Simulation summary

PBE predicts that an aluminum atom occupying a tin lattice site in tin disulfide (SnS2) [I4_1/amd] (1 in 8) has a net spin magnetisation per cell of 0.952 μ_B and a largest atomic spin magnetic moment of 0.077 μ_B.

PBEsol predicts that a neutral missing hydrogen atom in B1 sodium hydride (32-atom cell) has a net spin magnetisation per cell of 1 μ_B and a largest atomic spin magnetic moment of 0.016 μ_B.

r²SCAN predicts that a phosphorus atom occupying an oxygen lattice site (2-fold site) in monoclinic zinc tungstate (1 in 16) has a net spin magnetisation per cell of 1 μ_B and a largest atomic spin magnetic moment of 0.318 μ_B.

PBE gives a neutral missing oxygen atom (site 1 of 3) in calcium metavanadate (CaV2O6) [C2/m] (27-atom cell) a net spin magnetisation per cell of 2 μ_B.

PBEsol predicts that a copper atom occupying a nickel lattice site (site 2 of 2) in Ni3Cs2P2I2 [Fmm2] (8.33% Cu) has a net spin magnetisation per cell of 1.002 μ_B and a largest atomic spin magnetic moment of 0.120 μ_B.

PBEsol gives a copper atom occupying a cobalt lattice site in double perovskite WCoBa2O6 (1 in 4) a net spin magnetisation per cell of 9.263 μ_B and a largest atomic spin magnetic moment of 2.627 μ_B.

LAK predicts that a cadmium atom occupying an indium lattice site in AlGaInN3 [Imm2] (1 in 5) has a net spin magnetisation per cell of 1 μ_B and a largest atomic spin magnetic moment of 0.199 μ_B.

r²SCAN predicts that a neutral missing gallium atom (site 2 of 3) in Al2Ga3InSb6 [P3m1] (36-atom cell) (remark: doubtful: the moment doesn't fit the electron count, so bands are partly filled on this k-mesh) has a net spin magnetisation per cell of 1.684 μ_B and a largest atomic spin magnetic moment of 0.139 μ_B.

vdW-DF2 predicts that a neutral Mo interstitial in WMoS4 [P-6m2] (24-atom cell) (remark: doubtful) has a net spin magnetisation per cell of 0.000 μ_B and a largest atomic spin magnetic moment of 0.000 μ_B.

HSE06 predicts that a neutral missing silicon atom (site 10 of 13) in Ge3Si13 [Pm] (32-atom cell) (remark: doubtful) has a net spin magnetisation per cell of 0.500 μ_B and a largest atomic spin magnetic moment of 0.073 μ_B.

PBE gives a lead atom occupying a gallium lattice site in GaIn2ScO6 [R3] (1 in 4) (remark: doubtful) a net spin magnetisation per cell of 0.926 μ_B.

PBEsol gives a neutral missing aluminum atom in AlIn3O6 [R3] (40-atom cell) a net spin magnetisation per cell of 3 μ_B and a largest atomic spin magnetic moment of 0.280 μ_B.

PBEsol predicts that a neutral missing mercury atom in ZnHgSiSe4 [I-4] (35-atom cell) (remark: doubtful: the moment doesn't fit the electron count, so bands are partly filled on this k-mesh) has a net spin magnetisation per cell of 1.71 μ_B and a largest atomic spin magnetic moment of 0.266 μ_B.

PBEsol predicts that a neutral missing germanium atom in zinc germanate (Zn2GeO4) [I-42d] (28-atom cell) has a net spin magnetisation per cell of 4 μ_B and a largest atomic spin magnetic moment of 0.631 μ_B.

LDA predicts that a neutral missing sodium atom in alpha-sodium aluminate [R-3m] (52-atom cell) (remark: doubtful) has a net spin magnetisation per cell of 0.263 μ_B and a largest atomic spin magnetic moment of 0.018 μ_B.

PBEsol predicts that a phosphorus atom occupying an oxygen lattice site (site 2 of 3) in NaH2AlCO5 [Imma] (1 in 20) has a net spin magnetisation per cell of 1 μ_B and a largest atomic spin magnetic moment of 0.162 μ_B.

PBEsol gives a bismuth atom occupying a lithium lattice site in LiPd2Mn [Fm-3m] (1 in 8) (remark: doubtful) a net spin magnetisation per cell of 35.31 μ_B.

PBEsol gives neutral antisite cadmium on the tin sublattice in SnZnCdO4 [Imma] (28-atom cell) a net spin magnetisation per cell of 2.001 μ_B and a largest atomic spin magnetic moment of 0.256 μ_B.

PBE predicts that a vanadium atom occupying a titanium lattice site in cubic STO [Pm-3m] (25% V) has a net spin magnetisation per cell of 1 μ_B and a largest atomic spin magnetic moment of 0.787 μ_B.

rev-vdW-DF2 gives a tin atom occupying a bismuth lattice site (next to 6 S) in Bi2MnS2Te2 [R3m] (12.5% Sn) a net spin magnetisation per cell of 18.99 μ_B and a largest atomic spin magnetic moment of 4.142 μ_B.

PBEsol predicts that a silicon atom occupying a scandium lattice site in a sheet of ScTeCl (under +1% of biaxial strain in its plane, 8.33% Si) has a net spin magnetisation per cell of 1 μ_B and a largest atomic spin magnetic moment of 0.208 μ_B.

LDA predicts that Cl substituting for Te in a sheet of WSeTe (1 in 12) (remark: doubtful) has a net spin magnetisation per cell of 0.336 μ_B and a largest atomic spin magnetic moment of 0.041 μ_B.

SCAN gives a neutral missing niobium atom in NbTaLi2O6 [R3] (40-atom cell) a net spin magnetisation per cell of 5 μ_B and a largest atomic spin magnetic moment of 0.868 μ_B.

PBEsol gives a neutral missing silver atom (next to 3 Br and 3 Cl) in LiAg2Cl2Br [P3m1] (24-atom cell) (remark: doubtful) a net spin magnetisation per cell of 0.185 μ_B and a largest atomic spin magnetic moment of 0.016 μ_B.

PBEsol predicts that a neutral missing aluminum atom (site 1 of 2) in Al2Ga3InN6 [P3m1] (36-atom cell) (remark: doubtful: the moment doesn't fit the electron count, so bands are partly filled on this k-mesh) has a net spin magnetisation per cell of 2.838 μ_B and a largest atomic spin magnetic moment of 0.441 μ_B.

PBE predicts that a neutral missing aluminum atom in AlGaAs2 [Pmc2_1] (32-atom cell) (remark: doubtful) has a net spin magnetisation per cell of 0.114 μ_B and a largest atomic spin magnetic moment of 0.015 μ_B.

PBE gives a neutral missing nitrogen atom (site 8 of 8) in ZrSi2N4 [Pm] (28-atom cell) (remark: doubtful) a net spin magnetisation per cell of 0.500 μ_B and a largest atomic spin magnetic moment of 0.039 μ_B.

r²SCAN predicts that an arsenic atom occupying a tellurium lattice site (site 3 of 3) in a sheet of Al2TeSe (16.7% As) has a net spin magnetisation per cell of 1 μ_B and a largest atomic spin magnetic moment of 0.251 μ_B.

PBE+D3(BJ) predicts that an indium atom occupying a molybdenum lattice site (site 1 of 4) in Mo4S4Se3Te [P3m1] (1 in 12) (remark: doubtful) has a net spin magnetisation per cell of 0.238 μ_B and a largest atomic spin magnetic moment of 0.037 μ_B.

LDA predicts that a mercury atom occupying an aluminum lattice site in AlGaIn2P4 [P3m1] (1 in 4) (remark: doubtful) has a net spin magnetisation per cell of 0.001 μ_B and a largest atomic spin magnetic moment of 0.000 μ_B.

r²SCAN gives a selenium atom occupying a bromine lattice site in Na6O2BrCl [Fm-3m] (1 in 4) a net spin magnetisation per cell of 1 μ_B and a largest atomic spin magnetic moment of 0.129 μ_B.

PBEsol gives a neutral missing silver atom in Ag2ReCl6 [R-3] (36-atom cell) a net spin magnetisation per cell of 11 μ_B and a largest atomic spin magnetic moment of 2.210 μ_B.